Simulation summary

| formula | space group | method | magnetic moment [μB per atom] | experimental value |
|---|---|---|---|---|
| Na5NiO2(CO3) | Pmm2 | r2SCAN+U | 0.00 | - |
| CoGa₂S₄ | I4̄2m, tetragonal | DFT-r2SCAN | 0.00 | - |
| CoMnSe4 | P2/m | r2SCAN+rVV10 | 0.43 | - |
| C15 HfFe₂ | - | DFT-r2SCAN | 1.23 | saturation moment per atom = 0.973 μB (MgCu2 type) |
| V₅FeRu₂ | I4/mmm, tetragonal | DFT-r2SCAN | 0.14 | - |
| Sr₂CuN₂ | I4/mmm, tetragonal | DFT-r2SCAN | 0.00 | - |
| YMn₃Al₉ | C2/m, monoclinic | DFT-r2SCAN | 0.00 | - |
| Ca₂Ni₂₁B₆ | Fm3̄m, cubic | DFT-r2SCAN | 0.00 | - |